Calculated properties

compound	symmetry	system	method	result
GaInNAs	Pmn21	-	DFT-PBEsol	mean atomic volume 18.6 Å^3/atom
Sc2Ba2P2O	I4/mmm	-	SevenNet-l3i5 (machine-learned potential)	mean atomic volume 27.2 Å^3/atom
Bi2HgInAs2	Pm	-	DFT-PBEsol	density of electronic states g(E) within roughly 0.2 eV on either side of the Fermi level 0.421 states/eV per atom; polycrystalline shear modulus in the Voigt-Reuss-Hill approximation 13.85 GPa; isotropic Young's modulus in the Voigt–Reuss–Hill (VRH) scheme 37.86 GPa; Poisson's ratio (Voigt–Reuss–Hill average) 0.367; polycrystalline P-wave velocity 2.659 km s⁻¹; polycrystalline transverse sound velocity 1.220 km s⁻¹
Sn4HfS6Se4	P3m1	+1.5% biaxial strain in the (0001) plane	r2SCAN+D3(BJ)-ATM	ΔE vs. the undeformed cell 4.976 meV per atom; ⟨σ∥⟩ (tension positive) 2.136 GPa